DFT results

fluorite-type H2Mg by r2SCAN => N(E) within ~0.2 eV of E_F 0.058 states/eV per atom, ΔE relative to the rutile structure 113.2 meV per atom
AgCo3Ru2 [#123] by PBEsol (remark: doubtful) => elastic stiffness constant C13 159.3 GPa, elastic stiffness constant C33 322.5 GPa, elastic stiffness constant C44 137.4 GPa, maximum site-projected spin moment 0.598 μB, VRH Poisson's ratio 0.260, longitudinal sound velocity v_l (polycrystalline) 5.873 km/s
MgScZr [#156] by LDA => N(E) within ~0.2 eV of E_F 1.187 states/eV per atom
BeZn4S4Se [Imm2] by PBEsol => reciprocal of the direction-averaged inverse hole effective mass 0.408 m0, G_Hill 36.83 GPa, modulus of elasticity (Hill average) 95.63 GPa, VRH Poisson's ratio 0.298, longitudinal sound velocity v_l (polycrystalline) 5.500 km/s